Calculations on a Zn atom (bonded to 4 O; 3.24 Å from the defect) at an O vacancy (charge 0; the missing O was bonded to 2 In, 1 Ga and 1 Zn; nearest metals In at 2.0 Å, In at 2.1 Å, Ga at 2.4 Å, Zn at 2.4 Å and In at 3.2 Å) in amorphous-phase InGaZnO4 with r²SCAN (remark: such values missed their lab check; a learned potential made the glass) yield an electric quadrupole interaction constant C_Q(⁶⁷Zn) of 19.0 MHz and an asymmetry parameter η of the electric field gradient tensor of 0.39. Calculations on a Zn atom (bonded to 4 O; 3.88 Å from the defect) (the higher in coupling of 2 such) at an O vacancy (charge 0; the missing O was bonded to 1 In and 3 Zn; nearest metals Zn at 1.4 Å, Zn at 1.8 Å, In at 2.0 Å, Zn at 2.5 Å and Zn at 3.1 Å) in amorphous In-Zn oxide (In:Zn = 1:3) with LAK on r2SCAN geometries (remark: such values missed their lab check; a learned potential made the glass; the structure isn't a minimum in HSE06) yield an electric quadrupole interaction constant C_Q(⁶⁷Zn) of 13.0 MHz. With HSE06 on r2SCAN geometries, we obtain for a Zn atom (bonded to 4 O; 3.09 Å from the defect) at interstitial H (charge +1; as a hydroxyl; nearest metals Zn at 2.4 Å, Ga at 2.4 Å, Ga at 2.5 Å, Ga at 2.5 Å and Zn at 2.6 Å) in a-In–Ga–Zn–O with cation ratio In:Ga:Zn = 1:3:6 (remark: such values missed their lab check; a learned potential made the glass; includes a lasting rearrangement of the glass) an electric quadrupole interaction constant C_Q(⁶⁷Zn) of -18.0 MHz. Calculations on a Zn atom (bonded to 4 O; to 5 O without the defect; 2.27 Å from the defect) at an O vacancy (charge 0; the missing O was bonded to 1 In and 3 Zn; nearest metals In at 1.6 Å, Zn at 1.8 Å, Zn at 2.3 Å, Zn at 2.4 Å and Ga at 3.6 Å) in a-In–Ga–Zn–O with cation ratio In:Ga:Zn = 1:1:2 with HSE06 on r2SCAN geometries (remark: such values missed their lab check; a learned potential made the glass) yield an electric quadrupole interaction constant C_Q(⁶⁷Zn) of 23.0 MHz.